{"compound": "InMg₂CuTe₄", "space_group": "I4̄2m", "method": "r2SCAN meta-GGA", "B0 [GPa]": 42}
{"compound": "TaCoTe₄", "space_group": "Pmn2₁", "method": "r2SCAN+rVV10", "E_form [eV atom⁻¹]": -0.30}
{"compound": "Ir₂CaB₂", "space_group": "Fddd", "method": "r2SCAN+rVV10", "elastic shear modulus [GPa]": 65, "Young's modulus E [GPa]": 175}
{"compound": "Ga₁₈PtNi₈S₃₆", "space_group": "C2/m", "method": "r2SCAN+rVV10", "E_form [eV atom⁻¹]": -0.72}